First-principles data

C4H12F4O2Se2Sn2 [P-1, no. 2] (under uniaxial strain of +1.2% in the [100] direction) was studied in r2SCAN+D3(BJ) (remark: doubtful), where its CBM effective mass equals 2.05 m0.
CuGaMnS3 [P1, no. 1] (collinear uudd ordering) was studied in DFT (PBEsol), where its net spin moment equals 0.00 μB/atom.
Within hybrid DFT (HSE06), AuCu2GaS4 [I-42m, no. 121] (biaxial ε∥ = +1%, (001) plane) is found to have a calculated Eg of 0.00 eV.
Hf2RuTi [P4/mmm, no. 123] (biaxial ε∥ = +0.75%, (001) plane) was studied in DFT (r2SCAN), where its electronic density of states near the Fermi level (within about 0.2 eV) equals 1.218 states/eV per atom, its average Fermi velocity equals 2.983 10⁵ m/s, its energy difference ΔE with respect to the unstrained lattice equals 1.587 meV atom⁻¹ and its mean in-plane stress (negative in compression) equals 1.948 GPa.